Simulation summary

1. SrIn12O19 (0001) [P63/mmc]: r2SCAN+rVV10 (remark: may be polar) surface energy 1.39 J/m2